Formula, Symmetry, Method, ⟨d⟩ from the Te site to its 6 NNs [angstrom]
Na2AcLuTe4, No. 10, DFT-HSE06, 3.244